Simulation summary

- ordered CdS0.125Se0.375Te0.5 (P3m1), Se-site As (AsSe) (site 2 of 3), 1 in 9: hybrid DFT (HSE06) calculated largest gap near EF 0.919 eV, calculated energy separation between the highest filled and lowest empty states 0.000 eV
- ThN, (001) film, about 13 Å thick, with Zr for the outermost Th: hybrid DFT (HSE06) electronic density of states near the Fermi level (within about 0.2 eV) 0.336 states/eV per atom
- Sr2Pt2Al3 (C2/m): DFT (PBEsol) average volume per atom 22 Å3/atom
- ScHfCo2 (P4/mmm), neutral vacancy on the Hf sublattice (VHf), 32-atom cell: DFT (r2SCAN) average outward breathing displacement of the defect's nearest neighbours 0.089 Å, maximum host-atom displacement Δr_max 0.154 Å